Calculated properties

| Crystal | System | Functional | Remark | Result |
|---|---|---|---|---|
| (101)-oriented α-cristobalite SiO2 with surface Si–H species at an areal density of 4.9 nm⁻² | reaction Si-H* + aniline → Si-NHPh* + H2, 1.63 nm² cell, gas at 10 Pa | transition-state theory on HSE06-D3(BJ)//r²SCAN+rVV10 | r2SCAN+rVV10 missed its lab check on sticking probabilities | base-10 logarithm of the per-site net rate in s⁻¹ at 150 °C, assuming no competing reactions -16.5; base-10 logarithm of the per-site net rate in s⁻¹ at 250 °C, assuming no competing reactions -13.5; base-10 logarithm of the per-site net rate in s⁻¹ at 350 °C, assuming no competing reactions -11.4; base-10 logarithm of the per-site net rate in s⁻¹ at 450 °C, assuming no competing reactions -9.8 |
| amorphous Al2O3 with 7.2 OH/nm² | reaction Mo(CO)6 → Mo(CO)5* + CO at a full inhibitor layer of pyridine (bound by pyridine → pyridine*; 0.9 per nm²), 1.11 nm² cell, gas at 10 Pa | transition-state theory on r²SCAN+rVV10 | not checked against measurements; one patch of a glass that a learned potential made; the slab has a lower form; with estimated vibrations | base-10 logarithm of the per-site net rate in s⁻¹ at 150 °C, assuming no competing reactions -3.9; base-10 logarithm of the per-site net rate in s⁻¹ at 250 °C, assuming no competing reactions -3.2; base-10 logarithm of the per-site net rate in s⁻¹ at 350 °C, assuming no competing reactions -2.7 |
| non-crystalline Si3N4 with 4.3 surface NH2 and 4.3 surface NH per square nanometer | reaction N-H* + Hf(NMe2)4 → N-Hf(NMe2)3* + HNMe2 (Hf(NMe2)4 = tetrakis(dimethylamido)hafnium) at a full inhibitor layer of HCOOH (bound by HCOOH + NH2* → CHO2* + NH3; 4.3 per nm²), less one molecule per cell,, 1.16 nm² cell, gas at 10 Pa | transition-state theory on ωB97M-V//r²SCAN+rVV10 | not checked against measurements; an unconfirmed saddle; its edge-sharing tetrahedra may be unusually reactive; one patch of a glass that a learned potential made; other bonds change too; the separated products may be too high; the slab has a lower form; with estimated vibrations | base-10 logarithm of the per-site net rate in s⁻¹ at 150 °C, assuming no competing reactions 0.4; base-10 logarithm of the per-site net rate in s⁻¹ at 250 °C, assuming no competing reactions -0.8; base-10 logarithm of the per-site net rate in s⁻¹ at 350 °C, assuming no competing reactions -1.6 |
| bare ruthenium(0001) | reaction Ru(chd)(CO)3 → Ru(chd)(CO)2* + CO* (Ru(chd)(CO)3 = tricarbonyl(1,3-cyclohexadiene)ruthenium) at a full inhibitor layer of butanal (bound by butanal → C4H7O* + ½ H2; 3.8 per nm²), less one molecule per cell,, 1.57 nm² cell, gas at 10 Pa | transition-state theory on rev-vdW-DF2//r²SCAN+rVV10 | not checked against measurements; from a constrained structure, not a true saddle; the inhibitors move aside, over an unknown barrier; the rate leaves out the wait in a deeper state, so may be far too fast; the top may be a constrained point on the way into the layer; with estimated vibrations | base-10 logarithm of the per-site net rate in s⁻¹ at 150 °C, assuming no competing reactions -5.6; base-10 logarithm of the per-site net rate in s⁻¹ at 250 °C, assuming no competing reactions -5.2; base-10 logarithm of the per-site net rate in s⁻¹ at 350 °C, assuming no competing reactions -4.9 |